Computed values

Task: estimate the r2SCAN+U result for Mo9O26 [P2/c] (remark: the magnetic order is undecided).
Answer: net magnetic moment 0.00 μB per atom